formula & space group & functional & high-frequency dielectric constant ε$_{∞}$ in the independent-particle approximation & polarization anisotropy of the absorption onset [eV] & theoretical maximum solar cell efficiency for a film 500 nm thick [%] & absorption coefficient at 589 nm [per μm] \\
\hline
triclinic Hg$_{3}$As$_{2}$O$_{2}$F$_{8}$ & P-1 & r2SCAN+rVV10 with independent particles and HSE06's gap & 9.95 & 2.42 & 28.8 & 17.61 \\